First-principles data

## Al5Mn in P2_1/m, no. 11, Al_i^×, 36-atom cell
DFT-PBEsol results
density of states within about 0.4 eV of the Fermi level: 0.491 states/eV per atom

## Al6Au2Pd in C2/m, no. 12, V_Al^× (next to 6 Al, 2 Au and 2 Pd), 45-atom cell
DFT-HSE06 results
density of states within about 0.4 eV of the Fermi level: 0.293 states/eV per atom